According to r²SCAN, Ni$_4$TaTi (space group P4/mmm) has a states at Fermi level with spin-orbit coupling of 0.41 per eV per atom and a cohesive energy with spin-orbit coupling of 5.42 eV/atom.
According to r²SCAN, SnFe$_6$V (space group P4/mmm) has a states at Fermi level with spin-orbit coupling of 0.68 per eV per atom.
According to r²SCAN, SnHoGe (space group Cmcm) has a states at Fermi level with spin-orbit coupling of 0.40 per eV per atom.
According to r²SCAN, Ir$_2$Rh$_3$Mo$_4$ (space group C2/m) has a states at Fermi level with spin-orbit coupling of 0.67 per eV per atom.
At the r²SCAN level, HfGaSn (space group Cmcm) shows a states at Fermi level with spin-orbit coupling of 0.45 per eV per atom.
According to r²SCAN, NiPd2Pt (space group P4mm) has a states at Fermi level with spin-orbit coupling of 0.76 per eV per atom.
According to r²SCAN, Al$_2$Pt$_4$ScY (space group P$\bar{6}$m2) has a states at Fermi level with spin-orbit coupling of 0.49 per eV per atom and a cohesive energy with spin-orbit coupling of 5.71 eV/atom.
According to r²SCAN, Sn$_4$Au$_3$IrBa$_2$ (space group P$\bar{4}$m2) has a states at Fermi level with spin-orbit coupling of 0.53 per eV per atom.
At the r²SCAN level, La2Ni5Pt5 (space group Pmmm) shows a states at Fermi level with spin-orbit coupling of 0.69 per eV per atom and a cohesive energy with spin-orbit coupling of 5.26 eV/atom.
According to r²SCAN, Sn$_2$Al$_3$RuLa$_3$ (space group P$\bar{6}$2m) has a states at Fermi level with spin-orbit coupling of 0.43 per eV per atom.
According to r²SCAN, Ga$_2$AuNiSr (space group P4/nmm) has a states at Fermi level with spin-orbit coupling of 0.48 per eV per atom.
According to r²SCAN, RuNbTa$_2$ (space group Fm$\bar{3}$m) has a states at Fermi level with spin-orbit coupling of 0.58 per eV per atom and a cohesive energy with spin-orbit coupling of 7.17 eV/atom.
According to r²SCAN, ZnAuMn (space group P$\bar{6}$2m) has a states at Fermi level with spin-orbit coupling of 0.42 per eV per atom.
At the r²SCAN level, MoSb$_2$ (space group Cmc2$_1$) shows a states at Fermi level with spin-orbit coupling of 0.15 per eV per atom.
At the r²SCAN level, ZnAuIrNb (space group P4mm) shows a states at Fermi level with spin-orbit coupling of 0.43 per eV per atom.
At the r²SCAN level, BiSc$_4$P$_3$ (space group P6$_3$/mmc) shows a states at Fermi level with spin-orbit coupling of 0.29 per eV per atom.
At the r²SCAN level, Pt$_6$PdCr (space group P4/mmm) shows a states at Fermi level with spin-orbit coupling of 1.26 per eV per atom.
At the r²SCAN level, CuPt$_6$Y$_2$B (space group R$\bar{3}$m) shows a states at Fermi level with spin-orbit coupling of 0.39 per eV per atom and a cohesive energy with spin-orbit coupling of 5.76 eV/atom.
At the r²SCAN level, Pt7SnSb2 (space group I4/mmm) shows a states at Fermi level with spin-orbit coupling of 0.21 per eV per atom.
At the r²SCAN level, YPtP (space group P63/mmc) shows a states at Fermi level with spin-orbit coupling of 0.42 per eV per atom and a cohesive energy with spin-orbit coupling of 5.70 eV/atom.
At the r²SCAN level, LiYPtGe2 (space group I-4m2) shows a states at Fermi level with spin-orbit coupling of 0.29 per eV per atom.
At the r²SCAN+rVV10 level, IrKP (space group P4/nmm) shows a states at Fermi level with spin-orbit coupling of 0.46 per eV per atom and a cohesive energy with spin-orbit coupling of 4.36 eV/atom.
At the r²SCAN+rVV10 level, Y4Te7 (space group P-42m) shows a states at Fermi level with spin-orbit coupling of 0.14 per eV per atom.
At the r²SCAN+rVV10 level, V$_3$NbTe$_8$ (space group Cm) shows a states at Fermi level with spin-orbit coupling of 0.33 per eV per atom.